Computed values

Calculations on CdNiFe4O8 (space group R3m) with r2SCAN+U yield a mass density of 5.53 g/cm^3 and an energy above the convex hull of competing phases of 45 meV per atom. In experiments on Cd0.5Ni0.5Fe2O4 (alloy, spinel, Fd-3m), the density is 5.63 g/cm³ (ceramic, 298 K, X-ray density, X-ray diffraction).

With r²SCAN, we obtain for KNaFeO(PO4) (space group Ama2) an E_form of -2.2 eV/atom.

Calculations on PbHgF4 (space group P4/mmm) with r2SCAN+rVV10 yield a total magnetic moment per atom of 0.0 μB/atom.

With GGA-PBE, we obtain for ScRhSi2 (space group Pnma) a total magnetic moment per atom of 0.0 μB/atom.

Calculations on LiScAuSi2 (space group I-4m2) with r²SCAN yield a total magnetic moment per atom of 0.0 μB/atom.

Calculations on AlSbO4 (space group P-421m) with r2SCANh yield an E_form of -2.3 eV/atom.

Calculations on NaAu3 (space group R-3m) with r²SCAN yield a cell volume per atom of 20 Å³ per atom.

With DD-RSH-CAM with spin-orbit coupling, we obtain for chalcopyrite zinc germanium phosphide a calculated excess of the smallest direct bandgap over the fundamental bandgap at the DD-RSH-CAM level of 0.12 eV.

With r²SCAN, we obtain for Na2FeGeS4 (space group I-42m) a mass density of 3.10 g/cm^3, an energy above the convex hull of competing phases of 61 meV per atom and an atomization energy per atom of 3.64 eV/atom.

Calculations on HfNbI5 (space group P-1) with r2SCAN+D4 yield an E_form of -0.8 eV/atom.

Calculations on Na2Pd3O7 (space group C2/m) with r²SCAN yield an E_form of -0.8 eV/atom.

Calculations on KAlSiS4 (space group I222) with TASK yield a calculated direct–fundamental bandgap difference (TASK) of 0.00 eV.